## GaLi2NaSb2 (space group Pmc21)
r2SCAN meta-GGA results
effective hole mass parallel to a: 0.16 m₀
hole effective mass along the c axis: 2.3 m₀
hole mass along the b-axis: 2.4 m₀

## CoC2N4H2 (space group Pnnm)
r2SCAN meta-GGA results
hole effective mass along the c axis: 3.0 m₀
effective hole mass parallel to a: 4.0 m₀
hole mass along the b-axis: 4.4 m₀

## SrZn(AsO4)(OH) (space group P212121)
r2SCAN meta-GGA results
effective hole mass parallel to a: 0.97 m₀
hole effective mass along the c axis: 6.4 m₀
hole mass along the b-axis: 9.2 m₀

## CsKO3Sn2 (space group R-3m)
r2SCAN+rVV10 results
hole eff. mass (ab plane): 0.23 m₀
hole effective mass along the c axis: 0.38 m₀